First-principles data

HfTi₃CrC₅ (R3m, No. 160), (0001) plane strained biaxially by -1.5% by PET-OMat-S (machine-learned potential) -> V/N 10.1 Å³/atom
TiAg3 (P4/nmm) by PBEsol -> E_form -0.04 eV/atom
Ga₂Mg₅Bi (I4/mmm, No. 139), (001) plane strained biaxially by -0.8% by r²SCAN -> average DOS within approximately ±0.2 eV of the Fermi level 0.374 states/eV per atom, ΔE vs. the undeformed cell 0.671 meV per atom, mean biaxial stress (tension positive) -0.669 GPa
Mg3SeTe2 (I-4m2) by PBEsol -> C33 47.06 GPa, C44 17.58 GPa, Poisson's ratio (Voigt–Reuss–Hill average) 0.358, aggregate compressional wave velocity VP 3.928 km s⁻¹, polycrystalline shear wave velocity 1.848 km s⁻¹, Debye temperature ΘD from the average sound velocity 197.6 K